crystal  symmetry  system  functional  remark  net spin magnetization integrated over the cell [μ_B]  largest atomic spin magnetic moment [μ_B]
Ga2Zn3Si3N8  Cmm2  neutral Zn-on-Ga antisite (Zn(Ga)) (next to 2 N), cell size N_atoms = 32  r2SCAN  doubtful  0.333  0.134
TaBiO4  P-1  Zr-on-Ta substitution (Zr(Ta)) (site 2 of 2), sublattice concentration 1/4  BLYP  -  0.917  0.193